First-principles data

## Ag5Pb2O6 (P-31m)
DFT-r2SCAN results
shortest Ag–O distance: 2.12 Å
shortest Pb–O distance: 2.24 Å

## Tl$_{3}$CuMn$_{2}$Cl$_{8}$ (P-3m1)
r2SCAN+U+rVV10 results
shortest Mn–Cl distance: 2.30 Å
shortest Cu–Cl distance: 2.50 Å
shortest Tl–Cl distance: 2.97 Å

## RaHfSi3O9 (P-6c2)
DFT-r2SCAN results
shortest Si–O distance: 1.61 Å
shortest Hf–O distance: 2.07 Å
shortest Ra–O distance: 2.85 Å

## La$_{3}$In$_{5}$S$_{12}$ (Ia-3d)
r2SCAN+rVV10 results
shortest In–S distance: 2.45 Å
shortest La–S distance: 3.03 Å

## Ca$_{3}$Ni$_{2}$Pt$_{7}$ (R-3m)
DFT-r2SCAN results
shortest Ni–Pt distance: 2.52 Å
closest Pt–Pt contact distance: 2.66 Å
shortest Ca–Ni distance: 3.09 Å
shortest Ca–Pt distance: 3.10 Å

## BaMgRu$_{2}$O$_{8}$ (P-3)
DFT-r2SCAN results
shortest Ru–O distance: 1.77 Å
shortest Mg–O distance: 2.05 Å
shortest Ba–O distance: 2.88 Å

## InPuBr4 (C2/c)
r2SCAN+U results
shortest Pu–Br distance: 2.83 Å
shortest In–Br distance: 3.22 Å

## strontium digermanide (SrGe$_{2}$) (R-3m)
DFT-r2SCAN results
closest Ge–Ge contact distance: 2.56 Å
shortest Sr–Ge distance: 3.15 Å